According to r2SCAN, the ScHfGe4 (102) surface (Amm2) has a surface energy of 1.16 J/m2.
According to r2SCAN, LiCaP (Pnma) has a formation energy of -1.20 eV/atom.